* NbON (space group C2/m): r2SCAN shifted to the HSE06 gap refractive index extrapolated to infinite wavelength 2.69, ε∞ 7.24, 589 nm refractive index 2.91, birefringence Δn at long wavelengths 0.293, optical anisotropy Δn (589 nm) 0.405, Abbe number (νd) 8.7
* Pd5Te2 (space group No. 15): DFT (r2SCAN) PDOS(EF) of palladium 4d orbitals per eV per atom of Pd 0.42, PDOS(EF) of tellurium 5s orbitals per eV per atom of Te 0.073, PDOS(EF) of tellurium 5p orbitals per eV per atom of Te 0.57
* LiSi2BO6 (space group No. 4): r2SCAN shifted to the HSE06 gap direct absorption onset at α = 1 μm⁻¹ 8.66 eV, theoretical offset of the absorption onset above the band gap 1.05 eV, direct absorption onset at α = 10 μm⁻¹ 9.43 eV, direct absorption coefficient at 589 nm 0.00 per μm, ideal PCE at 0.5 μm absorber thickness (direct transitions only) 0.0 %
* SrPd2As2 (space group P4/nmm): DFT (r2SCAN) G-modulus 30.2 GPa, Young's modulus (Y) 82.0 GPa, Poisson ratio 0.36, theoretical density 7.48 g/cm3, bulk modulus 95.5 GPa, elastic anisotropy (universal index) 0.16
* RhIrO4 (space group No. 65): DFT (r2SCAN) bare conduction-electron plasma energy Ep 2.95 eV, minimum principal-axis bare plasma energy ħω_p,min 2.84 eV, lowest plasmon energy ħω_pl 10.49 eV, αs (opaque sample) 64 %, luminous transmittance T_lum for a 10 nm thin film 65 %, width of the hyperbolic region 0.00 eV
* La3PdAg2 (space group No. 65): DFT (r2SCAN) average Bader volume of La 24.0 Å3, average Bader volume of Pd 29.1 Å3, average Bader volume of Ag 29.1 Å3
* Sc3Mg2Rh (space group No. 65): DFT (r2SCAN) R(450 nm) 43 %, R(550 nm) 53 %, R(633 nm) 58 %, R(650 nm) 58 %
* Ca3MgZn3 (space group P21/m): DFT (r2SCAN) PDOS(EF) of calcium 3d orbitals per eV per atom of Ca 0.69, PDOS(EF) of zinc 3d orbitals per eV per atom of Zn 0.006